Relaxed structures from a DFT study of Ni substituting for Si at the coincidence interface of Si-terminated CoSi2(111) with β-Si3N4(0001)

They can include metastable forms and reference structures, such as a clean host or a free molecule. Learned potentials proposed many of the starting structures, and made any amorphous part.

A periodic cell (Co20N32NiSi63), relaxed in r2SCAN with the first 26 atoms held:
116
Lattice="7.5171 0 0 -3.7586 6.51 0 3.7586 -2.17 27.2728" pbc="T T T"
Si 3.755 2.171 0.519
Si 0.167 2.176 0.615
Si -1.964 5.275 0.615
Si 1.785 5.571 0.615
Si 9.728 -1.459 23.218
Si 5.142 -1.187 23.218
Si 7.67 2.648 23.218
N -0.004 4.341 23.22
N 2.367 0.247 23.263
N 6.115 1.931 23.263
N 2.783 4.335 23.263
N 8.937 -1.884 24.659
N 5.17 -0.29 24.659
N 8.434 2.176 24.659
Si 2.268 1.125 24.775
Si 5.404 1.406 24.775
N 3.755 2.171 24.774
Si 3.593 3.982 24.775
Si 9.295 -1.256 26.278
Si 5.535 -0.913 26.278
Si 7.711 2.172 26.278
Si 3.755 2.171 26.638
Co 7.246 -2.151 27.038
Co 9.51 0.845 27.038
Co 5.784 1.308 27.038
Co -0.004 4.341 27.212
Si 3.696 0.019 2.107
Si 5.641 3.205 2.109
Si 1.913 3.295 2.108
Si 7.509 0.003 2.2
Co 0.043 2.183 2.873
Co 3.752 2.174 2.876
Co -1.905 5.382 2.876
Co 1.838 5.467 2.873
Si 1.889 1.066 3.661
Si 5.645 1.116 3.658
Si -0.008 4.345 3.656
Si 3.722 4.344 3.659
Si -0.013 2.175 5.182
Si 3.744 2.175 5.188
Si -1.898 5.429 5.185
Si 1.859 5.431 5.182
Co 5.625 1.085 5.949
Co 1.862 1.098 5.955
Co -0.02 4.342 5.954
Co 3.743 4.346 5.951
Si 3.734 0.004 6.718
Si 7.503 0.007 6.728
Si 1.864 3.27 6.726
Si 5.621 3.252 6.727
Si 5.596 1.071 8.234
Si 3.757 4.358 8.236
Si 1.837 1.135 8.253
Si -0.028 4.342 8.253
Co 3.677 -0.003 9.024
Co 7.503 0.013 9.044
Co 5.629 3.222 9.009
Co 1.88 3.328 9.05
Si 3.759 2.178 9.747
Si 0.003 2.179 9.841
Si -1.935 5.357 9.814
Si 1.847 5.521 9.791
Si 3.553 -0.019 11.275
Si 1.936 3.502 11.276
Si 7.505 0.011 11.397
Ni 5.7 3.017 11.352
Co 3.579 2.149 11.989
Co 5.493 -0.802 12.137
Co 0.398 2.127 12.173
Co 5.452 5.184 12.165
Si -0.045 4.306 12.509
Si 1.955 0.792 12.942
Si 5.775 1.318 12.866
Si 3.543 4.347 12.905
Si 5.231 -1.121 14.391
Si 0.194 2.524 14.41
N -0.001 4.325 14.397
Si 5.876 5.075 14.422
N 6.119 1.877 14.512
N 2.829 4.337 14.522
N 2.372 0.255 14.555
N 5.146 -0.25 15.912
Si 5.317 1.454 15.95
N 0.988 2.166 15.926
N 3.769 2.165 15.949
N 5.153 4.565 15.927
Si 2.387 1.177 15.976
Si 3.595 3.857 15.961
Si 5.138 -1.159 17.38
N 2.361 0.219 17.417
N 6.148 1.918 17.401
Si 0.193 2.632 17.387
N 0.001 4.333 17.37
N 2.776 4.35 17.405
Si 5.95 5.019 17.391
N 5.156 -0.224 18.845
Si 2.385 1.141 18.876
Si 5.334 1.488 18.865
N 0.992 2.151 18.852
N 3.759 2.166 18.873
Si 3.557 3.869 18.87
N 5.128 4.57 18.852
Si 9.7 -1.494 20.313
Si 5.132 -1.147 20.309
N 2.361 0.217 20.337
N 6.144 1.932 20.329
Si 7.715 2.636 20.311
N -0.002 4.338 20.304
N 2.766 4.353 20.331
N 5.16 -0.229 21.773
Si 2.376 1.157 21.797
Si 5.323 1.481 21.794
N 0.977 2.153 21.776
N 3.756 2.17 21.806
Si 3.568 3.871 21.796
N 5.131 4.583 21.776

A periodic cell (Co20N32NiSi63), relaxed in r2SCAN with the first 26 atoms held:
116
Lattice="7.5171 0 0 -3.7586 6.51 0 3.7586 -2.17 27.2728" pbc="T T T"
Si 3.755 2.171 0.519
Si 0.167 2.176 0.615
Si -1.964 5.275 0.615
Si 1.785 5.571 0.615
Si 9.728 -1.459 23.218
Si 5.142 -1.187 23.218
Si 7.67 2.648 23.218
N -0.004 4.341 23.22
N 2.367 0.247 23.263
N 6.115 1.931 23.263
N 2.783 4.335 23.263
N 8.937 -1.884 24.659
N 5.17 -0.29 24.659
N 8.434 2.176 24.659
Si 2.268 1.125 24.775
Si 5.404 1.406 24.775
N 3.755 2.171 24.774
Si 3.593 3.982 24.775
Si 9.295 -1.256 26.278
Si 5.535 -0.913 26.278
Si 7.711 2.172 26.278
Si 3.755 2.171 26.638
Co 7.246 -2.151 27.038
Co 9.51 0.845 27.038
Co 5.784 1.308 27.038
Co -0.004 4.341 27.212
Si 3.701 0.016 2.107
Si 5.643 3.203 2.108
Si 1.915 3.29 2.107
Si 7.512 0.001 2.203
Co 0.045 2.183 2.873
Co 3.755 2.17 2.87
Co -1.9 5.378 2.874
Co 1.841 5.463 2.874
Si 1.892 1.062 3.662
Si 5.65 1.113 3.663
Si -0.003 4.343 3.658
Si 3.727 4.341 3.663
Si -0.003 2.171 5.182
Si 3.752 2.169 5.176
Si -1.887 5.421 5.183
Si 1.87 5.427 5.182
Co 1.866 1.083 5.954
Co 5.636 1.08 5.953
Co -0.007 4.34 5.965
Co 3.754 4.346 5.954
Si 3.745 0.006 6.716
Si 5.628 3.245 6.716
Si 1.881 3.257 6.715
Si 7.509 -0.001 6.758
Si 1.853 1.105 8.234
Si 5.621 1.058 8.233
Si 3.779 4.345 8.234
Si -0.007 4.338 8.257
Co 3.703 -0.005 9.031
Co 5.66 3.214 9.03
Co 1.895 3.3 9.027
Co 7.511 0 9.087
Si 3.753 2.171 9.682
Si 0.043 2.166 9.806
Si -1.913 5.385 9.808
Si 1.856 5.468 9.806
Si 3.591 -0.009 11.294
Si 5.711 3.116 11.294
Si 1.949 3.39 11.291
Ni 7.512 -0.003 11.389
Co 3.751 2.164 11.929
Co 5.513 -0.862 12.14
Co 0.248 2.158 12.141
Co 5.497 5.205 12.143
Si -0.005 4.337 12.541
Si 1.971 0.92 12.898
Si 5.719 1.25 12.899
Si 3.564 4.328 12.897
Si 5.246 -1.129 14.407
Si 0.152 2.523 14.408
N -0.005 4.338 14.395
Si 5.862 5.107 14.408
N 2.339 0.292 14.521
N 6.083 1.882 14.521
N 2.835 4.328 14.52
N 5.144 -0.25 15.918
N 0.964 2.174 15.918
N 5.152 4.58 15.919
Si 2.365 1.187 15.964
Si 5.297 1.456 15.964
N 3.753 2.168 15.963
Si 3.598 3.86 15.964
Si 5.134 -1.159 17.387
N 2.35 0.227 17.407
N 6.136 1.923 17.406
Si 0.181 2.637 17.387
N -0.005 4.339 17.373
N 2.774 4.354 17.407
Si 5.945 5.028 17.387
N 5.151 -0.221 18.849
N 0.985 2.154 18.849
N 5.125 4.574 18.85
Si 2.379 1.145 18.871
Si 5.328 1.491 18.871
N 3.754 2.169 18.877
Si 3.554 3.872 18.872
Si 9.697 -1.492 20.311
Si 5.129 -1.146 20.311
N 2.357 0.22 20.332
N 6.142 1.935 20.332
Si 7.712 2.637 20.311
N -0.004 4.34 20.305
N 2.764 4.355 20.333
N 5.158 -0.228 21.775
Si 2.375 1.157 21.796
Si 5.322 1.482 21.796
N 0.976 2.154 21.775
N 3.755 2.17 21.807
Si 3.567 3.872 21.796
N 5.13 4.584 21.775

A periodic cell (Co20N32NiSi63), relaxed in r2SCAN with the first 26 atoms held:
116
Lattice="7.5171 0 0 -3.7586 6.51 0 3.7586 -2.17 27.2728" pbc="T T T"
Si 3.755 2.171 0.519
Si 0.167 2.176 0.615
Si -1.964 5.275 0.615
Si 1.785 5.571 0.615
Si 9.728 -1.459 23.218
Si 5.142 -1.187 23.218
Si 7.67 2.648 23.218
N -0.004 4.341 23.22
N 2.367 0.247 23.263
N 6.115 1.931 23.263
N 2.783 4.335 23.263
N 8.937 -1.884 24.659
N 5.17 -0.29 24.659
N 8.434 2.176 24.659
Si 2.268 1.125 24.775
Si 5.404 1.406 24.775
N 3.755 2.171 24.774
Si 3.593 3.982 24.775
Si 9.295 -1.256 26.278
Si 5.535 -0.913 26.278
Si 7.711 2.172 26.278
Si 3.755 2.171 26.638
Co 7.246 -2.151 27.038
Co 9.51 0.845 27.038
Co 5.784 1.308 27.038
Co -0.004 4.341 27.212
Si 3.703 0.016 2.111
Si 5.643 3.202 2.112
Si 1.917 3.288 2.112
Si 7.512 -0.001 2.203
Co 0.046 2.174 2.878
Co 3.757 2.169 2.876
Co -1.905 5.381 2.879
Co 1.85 5.465 2.88
Si -0.001 4.342 3.647
Si 1.898 1.064 3.678
Si 5.648 1.114 3.677
Si 3.729 4.335 3.677
Si 0.004 2.165 5.19
Si 3.756 2.167 5.178
Si -1.889 5.418 5.19
Si 1.876 5.431 5.191
Co -0.003 4.337 5.935
Co 1.889 1.086 5.985
Co 5.625 1.091 5.984
Co 3.752 4.324 5.985
Si 3.753 -0.011 6.745
Si 7.514 -0.003 6.717
Si 1.869 3.258 6.745
Si 5.642 3.253 6.744
Si -0.001 4.337 8.174
Si 1.885 1.103 8.269
Si 5.61 1.081 8.268
Si 3.77 4.318 8.269
Co 7.513 -0.002 8.997
Co 3.726 -0.045 9.111
Co 5.688 3.248 9.108
Co 1.857 3.3 9.108
Si 0.023 2.07 9.775
Si 3.756 2.169 9.811
Si -1.98 5.454 9.775
Si 1.951 5.491 9.773
Ni -0.006 4.337 10.661
Si 7.51 -0.002 11.394
Si 3.579 0.052 11.41
Si 5.669 3.078 11.408
Si 2.004 3.369 11.409
Co 5.534 -0.873 12.086
Co 0.227 2.144 12.089
Co 3.754 2.166 12.08
Co 5.492 5.233 12.089
Si 1.908 0.924 12.93
Si 5.752 1.194 12.93
Si 3.594 4.386 12.928
Si 0.149 2.617 14.39
Si -1.577 5.066 14.39
Si 1.407 5.337 14.391
N 2.305 0.282 14.511
N 6.11 1.859 14.51
N -0.007 4.34 14.461
N 2.841 4.367 14.51
N 5.124 -0.253 15.904
N 0.967 2.193 15.903
N 3.752 2.17 15.929
N 5.164 4.57 15.903
Si 2.353 1.192 15.952
Si 5.298 1.447 15.953
Si 3.604 3.871 15.952
Si 5.129 -1.157 17.376
N 2.344 0.23 17.395
N 6.137 1.921 17.395
Si 0.183 2.642 17.375
N -0.006 4.34 17.405
N 2.776 4.36 17.396
Si 5.946 5.026 17.376
N 5.153 -0.219 18.845
N 0.983 2.153 18.844
N 5.123 4.578 18.845
Si 2.378 1.145 18.862
Si 5.329 1.492 18.862
N 3.753 2.17 18.867
Si 3.553 3.874 18.862
Si 9.696 -1.492 20.305
Si 5.128 -1.145 20.306
N 2.358 0.221 20.328
N 6.14 1.937 20.328
Si 7.712 2.638 20.305
N -0.005 4.341 20.312
N 2.763 4.354 20.328
N 5.16 -0.228 21.775
Si 2.374 1.157 21.791
Si 5.322 1.482 21.791
N 0.974 2.153 21.775
N 3.754 2.171 21.808
Si 3.567 3.873 21.791
N 5.129 4.587 21.775

A periodic cell (Co20N32NiSi63, net moment 0.5 μB), relaxed in r2SCAN with the first 26 atoms held:
116
Lattice="7.5171 0 0 -3.7586 6.51 0 3.7586 -2.17 27.2728" pbc="T T T"
Si 3.755 2.171 0.519
Si 0.167 2.176 0.615
Si -1.964 5.275 0.615
Si 1.785 5.571 0.615
Si 9.728 -1.459 23.218
Si 5.142 -1.187 23.218
Si 7.67 2.648 23.218
N -0.004 4.341 23.22
N 2.367 0.247 23.263
N 6.115 1.931 23.263
N 2.783 4.335 23.263
N 8.937 -1.884 24.659
N 5.17 -0.29 24.659
N 8.434 2.176 24.659
Si 2.268 1.125 24.775
Si 5.404 1.406 24.775
N 3.755 2.171 24.774
Si 3.593 3.982 24.775
Si 9.295 -1.256 26.278
Si 5.535 -0.913 26.278
Si 7.711 2.172 26.278
Si 3.755 2.171 26.638
Co 7.246 -2.151 27.038
Co 9.51 0.845 27.038
Co 5.784 1.308 27.038
Co -0.004 4.341 27.212
Si 3.727 0.022 2.109
Si 5.674 3.207 2.108
Si 1.945 3.295 2.105
Si 7.545 0.003 2.203
Co 0.081 2.183 2.872
Co 3.789 2.174 2.877
Co -1.868 5.384 2.879
Co 1.875 5.471 2.874
Si 1.931 1.07 3.667
Si 5.687 1.12 3.661
Si 0.036 4.346 3.659
Si 3.762 4.344 3.661
Si 0.061 2.181 5.181
Si 3.811 2.178 5.188
Si -1.826 5.428 5.19
Si 1.932 5.438 5.188
Co 1.933 1.097 5.96
Co 5.702 1.099 5.952
Co 0.059 4.346 5.96
Co 3.815 4.347 5.954
Si 3.818 0.015 6.714
Si 7.579 0.006 6.728
Si 1.944 3.271 6.737
Si 5.7 3.264 6.728
Si 5.722 1.083 8.243
Si 3.855 4.349 8.246
Si 1.953 1.125 8.258
Si 0.088 4.35 8.263
Co 3.837 0.024 9.01
Co 7.604 0.005 9.04
Co 5.742 3.231 9.046
Co 1.991 3.314 9.066
Si -1.779 5.44 9.707
Si 0.13 2.168 9.828
Si 3.842 2.167 9.764
Si 1.949 5.499 9.822
Si 3.72 0.06 11.3
Si 5.756 3.139 11.32
Si 2.023 3.465 11.345
Si 7.55 0.018 11.395
Co 3.782 2.206 12.046
Co -1.906 5.289 11.952
Co 0.284 2.174 12.148
Co 5.574 -0.861 12.183
Si 0.029 4.361 12.527
Si 1.983 0.906 12.864
Si 5.77 1.241 12.907
Ni 3.779 4.348 12.969
Si 5.178 -1.144 14.444
Si 0.122 2.546 14.406
N -0.107 4.349 14.373
Si 5.725 5.061 14.386
N 2.249 0.256 14.485
N 6.063 1.865 14.525
N 2.719 4.302 14.533
N 5.072 -0.246 15.935
Si 2.316 1.165 15.936
N 0.924 2.17 15.911
N 3.699 2.153 15.939
Si 3.519 3.854 15.945
N 5.085 4.564 15.935
Si 5.248 1.456 15.964
Si 5.091 -1.167 17.396
N 2.305 0.218 17.392
N 6.098 1.919 17.403
Si 0.145 2.63 17.381
N -0.049 4.33 17.37
N 2.727 4.343 17.419
Si 5.899 5.017 17.382
N 0.954 2.146 18.842
N 5.12 -0.226 18.857
Si 2.349 1.138 18.856
Si 5.298 1.486 18.871
N 3.724 2.163 18.873
Si 3.524 3.866 18.87
N 5.095 4.568 18.856
Si 9.678 -1.496 20.307
Si 5.111 -1.151 20.316
N 2.338 0.217 20.326
N 6.122 1.932 20.33
Si 7.694 2.632 20.307
N -0.023 4.335 20.308
N 2.745 4.35 20.34
N 5.148 -0.229 21.779
Si 2.365 1.154 21.788
Si 5.313 1.481 21.796
N 0.965 2.15 21.772
N 3.745 2.168 21.81
Si 3.56 3.869 21.794
N 5.122 4.583 21.78

A slab (Co20N32NiSi63), relaxed in r2SCAN with the first 26 atoms held:
116
Lattice="7.5171 0 0 -3.7586 6.51 0 0 0 38.84" pbc="T T F"
Si 0.153 2.648 15.513
N -0.004 4.341 15.516
Si -1.548 5.051 15.513
Si 1.383 5.323 15.513
N 2.367 0.247 15.559
N 6.115 1.93 15.559
N 2.783 4.335 15.559
N 0.917 2.176 16.954
N -2.339 4.626 16.954
N 1.41 6.22 16.954
Si 2.268 1.125 17.071
Si 5.404 1.406 17.071
N 3.755 2.171 17.07
Si 3.593 3.981 17.071
Si 0.194 2.171 18.574
Si -1.982 5.254 18.574
Si 1.775 5.597 18.574
Si 3.755 2.171 18.934
Co 1.993 0.845 19.334
Co 5.784 1.308 19.334
Co 3.487 4.359 19.334
Co -0.004 4.341 19.508
Si 7.513 0.001 20.088
Si 3.926 0.006 20.184
Si 1.795 3.105 20.184
Si 5.544 3.401 20.184
N -0.004 4.341 6.497
N 2.316 0.264 6.724
N 6.125 1.878 6.724
N 2.823 4.37 6.724
Si -0.03 2.67 6.978
Si -1.438 5.198 6.978
Si 1.456 5.154 6.978
Si 2.369 1.163 8.144
Si 5.32 1.474 8.144
Si 3.575 3.875 8.144
N 3.755 2.171 8.186
N 1.012 2.252 8.244
N -2.321 4.505 8.244
N 1.297 6.265 8.244
N 2.315 0.241 9.672
N 6.146 1.888 9.672
Si 0.178 2.627 9.724
N -0.004 4.341 9.679
N 2.804 4.383 9.672
Si -1.579 5.04 9.724
Si 1.389 5.355 9.724
Si 2.382 1.146 11.144
Si 5.329 1.494 11.143
N 3.755 2.171 11.148
Si 3.554 3.872 11.144
N 0.991 2.162 11.165
N -2.388 4.568 11.165
N 1.386 6.292 11.165
N 2.36 0.224 12.619
N 6.138 1.936 12.619
Si 0.191 2.638 12.618
N -0.004 4.341 12.609
N 2.766 4.352 12.619
Si -1.576 5.023 12.618
Si 1.374 5.361 12.618
Si 2.376 1.156 14.087
Si 5.322 1.484 14.087
N 0.976 2.151 14.074
N 3.755 2.171 14.098
Si 3.565 3.872 14.087
N -2.389 4.587 14.074
N 1.402 6.284 14.074
Si 1.887 1.032 21.677
Si 5.676 1.129 21.673
Si 3.7 4.36 21.672
Si -0.004 4.343 21.768
Co 3.808 0.01 22.441
Co 1.861 3.209 22.446
Co 5.597 3.303 22.446
Co 3.754 6.507 22.446
Si -0.036 2.168 23.219
Si 3.756 2.169 23.228
Si 1.891 5.401 23.233
Si -1.867 5.456 23.234
Si 3.763 0.004 24.742
Si 7.51 0.001 24.754
Si 1.87 3.249 24.753
Si 5.624 3.267 24.753
Co -0.015 2.172 25.502
Co 3.751 2.157 25.536
Co -1.868 5.444 25.536
Co 1.864 5.429 25.535
Si 1.866 1.094 26.307
Si 5.634 1.086 26.305
Si -0.006 4.338 26.308
Si 3.756 4.344 26.259
Si -0.011 2.174 27.734
Si 3.75 2.152 27.817
Si -1.868 5.441 27.816
Si 1.855 5.437 27.815
Co 3.753 4.342 28.537
Co 1.85 1.101 28.668
Co 5.648 1.098 28.668
Co -0.008 4.319 28.671
Si 1.954 3.305 29.278
Si 5.549 3.303 29.28
Si 3.751 6.42 29.278
Si 3.749 0.003 29.476
Ni -0.009 2.177 30.187
Si 3.75 4.347 30.863
Si 1.964 1.038 30.99
Si 5.534 1.038 30.989
Si -0.01 4.455 30.992
Co -0.009 0.028 31.527
Co -1.871 3.251 31.531
Co 1.852 3.252 31.529
Co 3.749 0.007 31.944
Si 3.749 2.256 32.303
Si -1.958 5.393 32.301
Si 1.94 5.393 32.301

A slab (Co20N32NiSi63), relaxed in r2SCAN with the first 26 atoms held:
116
Lattice="7.5171 0 0 -3.7586 6.51 0 0 0 38.84" pbc="T T F"
Si 0.153 2.648 15.513
N -0.004 4.341 15.516
Si -1.548 5.051 15.513
Si 1.383 5.323 15.513
N 2.367 0.247 15.559
N 6.115 1.93 15.559
N 2.783 4.335 15.559
N 0.917 2.176 16.954
N -2.339 4.626 16.954
N 1.41 6.22 16.954
Si 2.268 1.125 17.071
Si 5.404 1.406 17.071
N 3.755 2.171 17.07
Si 3.593 3.981 17.071
Si 0.194 2.171 18.574
Si -1.982 5.254 18.574
Si 1.775 5.597 18.574
Si 3.755 2.171 18.934
Co 1.993 0.845 19.334
Co 5.784 1.308 19.334
Co 3.487 4.359 19.334
Co -0.004 4.341 19.508
Si 7.513 0.001 20.088
Si 3.926 0.006 20.184
Si 1.795 3.105 20.184
Si 5.544 3.401 20.184
N -0.003 4.341 6.496
N 2.316 0.265 6.724
N 6.125 1.878 6.724
N 2.824 4.37 6.724
Si -0.029 2.67 6.978
Si -1.437 5.198 6.978
Si 1.456 5.153 6.978
Si 2.369 1.163 8.144
Si 5.321 1.474 8.144
Si 3.576 3.875 8.144
N 3.755 2.171 8.186
N 1.013 2.252 8.244
N -2.32 4.505 8.244
N 1.297 6.265 8.244
N 2.314 0.241 9.672
N 6.146 1.887 9.672
Si 0.178 2.627 9.723
N -0.004 4.341 9.679
N 2.805 4.383 9.672
Si -1.578 5.04 9.723
Si 1.39 5.355 9.723
Si 2.382 1.146 11.143
Si 5.329 1.494 11.143
N 3.755 2.171 11.148
Si 3.554 3.872 11.143
N 0.992 2.162 11.164
N -2.388 4.568 11.164
N 1.385 6.292 11.164
N 2.359 0.224 12.618
N 6.139 1.935 12.618
Si 0.192 2.637 12.618
N -0.004 4.341 12.609
N 2.767 4.353 12.618
Si -1.576 5.023 12.618
Si 1.374 5.361 12.618
Si 2.377 1.156 14.087
Si 5.323 1.484 14.086
N 0.976 2.151 14.074
N 3.755 2.171 14.098
Si 3.565 3.872 14.087
N -2.389 4.587 14.074
N 1.402 6.284 14.074
Si 1.883 1.034 21.678
Si 5.674 1.131 21.671
Si 3.699 4.362 21.671
Si -0.007 4.345 21.767
Co 3.805 0.012 22.444
Co 7.51 0.003 22.444
Co 1.853 3.21 22.443
Co 5.599 3.302 22.445
Si -0.037 2.169 23.229
Si 3.753 2.173 23.223
Si 1.891 5.402 23.224
Si -1.872 5.457 23.23
Si 3.76 0.009 24.753
Si 7.51 0.008 24.752
Si 1.867 3.253 24.751
Si 5.624 3.27 24.754
Co -0.01 2.174 25.521
Co 3.744 2.174 25.522
Co -1.884 5.448 25.523
Co 1.876 5.425 25.515
Si 1.869 1.098 26.322
Si 5.629 1.091 26.273
Si -0.01 4.346 26.277
Si 3.757 4.348 26.274
Si -0.009 2.181 27.812
Si 3.747 2.181 27.815
Si -1.886 5.44 27.814
Si 1.873 5.436 27.817
Co 1.87 1.097 28.629
Co 5.627 1.094 28.578
Co 3.754 4.348 28.577
Co -0.008 4.35 28.579
Si 5.632 3.262 29.336
Si 3.749 0.009 29.358
Si 7.509 0.009 29.359
Si 1.872 3.264 29.357
Si 5.631 1.091 30.865
Si 0.004 4.364 30.868
Si 3.742 4.364 30.865
Ni 1.873 1.103 30.966
Co 3.766 0.01 31.629
Co 7.497 0.009 31.63
Co -1.885 3.273 31.615
Co 1.874 3.286 31.628
Si -0.024 2.196 32.239
Si 3.771 2.196 32.24
Si -1.885 5.425 32.236
Si 1.873 5.441 32.26

A slab (Co20N32NiSi63), relaxed in r2SCAN with the first 26 atoms held:
116
Lattice="7.5171 0 0 -3.7586 6.51 0 0 0 38.84" pbc="T T F"
Si 0.153 2.648 15.513
N -0.004 4.341 15.516
Si -1.548 5.051 15.513
Si 1.383 5.323 15.513
N 2.367 0.247 15.559
N 6.115 1.93 15.559
N 2.783 4.335 15.559
N 0.917 2.176 16.954
N -2.339 4.626 16.954
N 1.41 6.22 16.954
Si 2.268 1.125 17.071
Si 5.404 1.406 17.071
N 3.755 2.171 17.07
Si 3.593 3.981 17.071
Si 0.194 2.171 18.574
Si -1.982 5.254 18.574
Si 1.775 5.597 18.574
Si 3.755 2.171 18.934
Co 1.993 0.845 19.334
Co 5.784 1.308 19.334
Co 3.487 4.359 19.334
Co -0.004 4.341 19.508
Si 7.513 0.001 20.088
Si 3.926 0.006 20.184
Si 1.795 3.105 20.184
Si 5.544 3.401 20.184
N -0.003 4.342 6.497
N 2.317 0.265 6.724
N 6.125 1.879 6.724
N 2.824 4.37 6.724
Si -0.029 2.671 6.978
Si -1.437 5.199 6.978
Si 1.456 5.155 6.978
Si 2.369 1.164 8.144
Si 5.321 1.475 8.144
Si 3.575 3.876 8.144
N 3.755 2.171 8.187
N 1.012 2.253 8.244
N -2.32 4.506 8.244
N 1.298 6.266 8.244
N 2.315 0.242 9.673
N 6.146 1.889 9.673
Si 0.178 2.628 9.724
N -0.003 4.341 9.679
N 2.804 4.383 9.673
Si -1.578 5.041 9.724
Si 1.39 5.355 9.724
Si 2.382 1.147 11.144
Si 5.329 1.495 11.143
N 3.755 2.171 11.148
Si 3.554 3.872 11.144
N 0.991 2.162 11.165
N -2.388 4.569 11.165
N 1.386 6.293 11.165
N 2.36 0.224 12.619
N 6.138 1.936 12.619
Si 0.192 2.638 12.618
N -0.004 4.341 12.609
N 2.766 4.352 12.619
Si -1.576 5.024 12.618
Si 1.374 5.362 12.618
Si 2.377 1.156 14.087
Si 5.322 1.484 14.087
N 0.976 2.151 14.074
N 3.755 2.171 14.099
Si 3.566 3.872 14.087
N -2.389 4.587 14.074
N 1.403 6.284 14.074
Si 1.888 1.03 21.669
Si 5.678 1.128 21.672
Si 3.703 4.361 21.673
Si -0.002 4.346 21.768
Co 3.81 0.012 22.448
Co 7.513 0.002 22.446
Co 1.857 3.207 22.444
Co 5.604 3.301 22.439
Si -0.035 2.17 23.224
Si 3.759 2.175 23.218
Si 1.895 5.4 23.234
Si -1.868 5.455 23.225
Si 5.629 3.266 24.741
Si 3.766 0.004 24.754
Si 7.513 0.003 24.752
Si 1.872 3.252 24.754
Co -0.014 2.176 25.517
Co 3.759 2.178 25.519
Co -1.878 5.433 25.517
Co 1.881 5.424 25.532
Si 1.874 1.094 26.295
Si 5.635 1.08 26.279
Si 0.005 4.351 26.282
Si 3.753 4.353 26.281
Si -0.001 2.178 27.815
Si 3.748 2.179 27.819
Si -1.884 5.444 27.817
Si 1.877 5.435 27.84
Co 1.874 1.097 28.602
Co 5.631 1.094 28.593
Co -0.001 4.351 28.593
Co 3.752 4.352 28.594
Ni -1.881 3.268 29.328
Si 3.755 0.006 29.373
Si 7.51 0.007 29.377
Si 1.875 3.267 29.376
Si 1.873 1.099 30.892
Si 5.632 1.083 30.896
Si 0.007 4.361 30.897
Si 3.738 4.362 30.895
Co -1.886 3.268 31.574
Co -0.001 0.018 31.672
Co 3.747 0.018 31.668
Co 1.873 3.264 31.674
Si -0.027 2.199 32.295
Si 3.773 2.199 32.293
Si -1.886 5.419 32.293
Si 1.873 5.445 32.327
